* B1 BaTe, (001) plane strained biaxially by +0.75%: RS-DDH calculated band-gap energy 2.58 eV
* CdGeIn$_{4}$O$_{8}$ (R3m, no. 160): rMS-RPBEl ΔE$_{f}$ -1.22 eV per atom
* LiScTe2 (P3m1): r2SCAN (remark: doubtful) directionally averaged lattice thermal conductivity κ$_{L}$ at room temperature 5.638 W/(m·K), in-plane (⊥ c) lattice thermal conductivity at room temperature 7.025 W/(m·K), lattice thermal conductivity κ$_{L}$ along c at room temperature 2.865 W/(m·K), lattice thermal conductivity (κ$_{xx}$ + κ$_{yy}$ + κ$_{zz}$)/3 at room temperature with one isotope per element 5.736 W/(m·K)
* NbRe4 (I4/mmm): MS-B86bl volume 15.2 A^3/atom